Calculations on the Zr–La complex (Zr_Hf–La_Hf) in m-HfO2 (spin-polarized, total moment 2 μB at charge state +1 and 1 μB at charge state 0) with HSE06 (remark: such energies were too low in their lab check) yield a vertical photoluminescence energy for electron capture at charge +1 of 3.90 eV.
With DD-r²SCAN, we obtain for Al on N's site in wurtzite AlN (P63mc) (net spin 1 μB at charge -1 and 0 μB at charge -2) (remark: such values missed their lab check) a vertical photoluminescence energy for electron capture at charge -1 of 0.68 eV, a vertical excitation energy from the defect level to the CBM, initial charge state -2 of 2.07 eV, a vertical photoluminescence energy for hole capture at charge -2 of 4.58 eV and a vertical optical transition energy for hole ionization at q = -1 of 5.97 eV.
Calculations on Re replacing Mg in MgO (spin-polarized, total moment 1 μB at charge state +4 and 2 μB at charge state +3) with HSE06 (remark: an unsure charge correction; such energies were too low in their lab check) yield a vertical photoluminescence energy for electron capture at charge +4 of 5.08 eV and a vertical optical transition energy for hole ionization at q = +4 of 1.46 eV.
Calculations on an As vacancy in AlAs (spin-polarized, total moment 1 μB at charge state 0 and 0 μB at charge state -1) with r2SCAN (remark: one charge is never the lowest (negative U); such energies were too low in their lab check) yield a vertical photoluminescence energy for electron capture at charge 0 of 0.15 eV, a vertical excitation energy from the defect level to the CBM, initial charge state -1 of 1.18 eV, a vertical photoluminescence energy for hole capture at charge -1 of 0.63 eV and a vertical optical transition energy for hole ionization at q = 0 of 1.66 eV.